Calculated properties

Calculations on the recoil ejection of O from the surface of surface-fluorinated monoclinic HfO2(-111) (F areal density 18.3 nm⁻²) (kick 25° from the outward normal at a random open azimuth to the O atom, which has 3 O-Hf bonds to the surface and lies 1.84 Å below the highest atom, 1.31 nm² cell at 0 K) with r2SCAN molecular dynamics (remark: not checked against measurements) yield an outward kinetic energy left to the O once it has escaped (estimated after a recoil of 11.6 eV) of 0.24 eV and an outward kinetic energy left to the O once it has escaped (estimated after a recoil of 15.62 eV) of 4.03 eV.

With r2SCAN molecular dynamics, we obtain for the recoil ejection of O from the surface of bare anatase TiO2(101) (kick along the outward normal to the O atom, which has 3 O-Ti bonds to the surface and lies 0.64 Å below the highest atom, 1.16 nm² cell at 0 K) (remark: not checked against measurements) an outward kinetic energy left to the O once it has escaped (estimated after a recoil of 10.32 eV) of 0.51 eV and an outward kinetic energy left to the O once it has escaped (estimated after a recoil of 12.65 eV) of 2.99 eV.

With r2SCAN molecular dynamics, we obtain for the recoil ejection of O from the surface of α-cristobalite SiO2(101) with 4.9 Si-H per nm² (kick along the outward normal to the O atom, which has 2 O-Si bonds to the surface and lies 1.34 Å below the highest atom, 1.63 nm² cell at 0 K) (remark: not checked against measurements) an outward kinetic energy left to the O once it has escaped (estimated after a recoil of 12.53 eV) of 0.18 eV and an outward kinetic energy left to the O once it has escaped (estimated after a recoil of 13.62 eV) of 1.85 eV.

With r2SCAN molecular dynamics, we obtain for the recoil ejection of O from the surface of initially bare TiN(100), then modified (N replaced by O: 5.6 per nm²) (kick along the outward normal to the O atom, which has 5 O-Ti bonds to the surface and lies 0.16 Å below the highest atom, 0.71 nm² cell at 0 K) (remark: not checked against measurements) an outward kinetic energy left to the O once it has escaped (estimated after a recoil of 9.549 eV) of 0.52 eV and an outward kinetic energy left to the O once it has escaped (estimated after a recoil of 11.8 eV) of 2.86 eV.